An O atom (neighbours Ga at 1.85 Å (which has 4 O), Zn at 2.01 Å (4 O), Ga at 2.09 Å (5 O), Zn at 2.21 Å (5 O); 3.75 Å from the defect) at an O vacancy (charge 0; the missing O was bonded to 2 In and 1 Zn; nearest metals In at 1.8 Å, In at 1.8 Å, Zn at 2.9 Å, Zn at 3.4 Å and Ga at 3.6 Å) in amorphous InGaZnO4 was studied in r2SCAN ΔSCF (remark: not checked against measurements; a learned potential made the glass), where its O 1s binding energy relative to the average for oxygen in the defect-free film equals 0.11 eV.